Computed values

Within ωB97M-V/SMD//B3LYP-D4, the aqueous cleavage of the Si-Ge bond of SiH2(GeH3)-GeH3 (a cluster model of SiGe) by HF (6 further explicit waters, etchant at 1 mol/L, associative path) (remark: this method missed its lab check; in ωB97M-V/SMD it lies below a neighboring minimum, so is no barrier from that side) is found to have a Gibbs energy ΔG of transition state 3 (hydrogen transfer step) with respect to infinitely separated reactants at 25 °C of 83.9 kJ mol⁻¹.
Within DLPNO-CCSD(T)/CBS//B3LYP-D4 plus ωB97M-V/SMD solvation, water attack on cluster-modeled SiCN (SiF3-N(CH3)2) with Si-N bond rupture in aqueous solution (associative reaction in pure water with 3 more waters included explicitly) (remark: this method missed its lab check; in ωB97M-V/SMD it lies below a neighboring minimum, so is no barrier from that side) is found to have a G(TS3, 2 H transfers) − ΣG(isolated reactants) at 25 °C of 36.4 kJ mol⁻¹.
Within ωB97M-V/C-PCM//B3LYP-D4, the aqueous cleavage of the Si-O bond of SiF3-OSiH3 (a cluster model of SiO2) by HF (1 further explicit water, etchant at 1 mol/L, associative path) (remark: this method missed its lab check; no saddle was found, so a constrained structure stands in for it) is found to have a free energy at 25 °C of the third activated complex (cleavage of the Si-O bond) with the separated reactants taken as zero of 40.4 kJ mol⁻¹.
HF-mediated Si–O bond scission in the SiGe model cluster SiH2(GeH3)-OH in water (with 3 extra explicit water molecules and 1 M etchant, via an associative route) was studied in PBE0-D3(BJ)/SMD//B3LYP-D4 (remark: this method missed its lab check; no saddle was found, so a constrained structure stands in for it), where its free energy at 25 °C of the third activated complex (cleavage of the Si-O bond) with the separated reactants taken as zero equals 21.8 kJ mol⁻¹.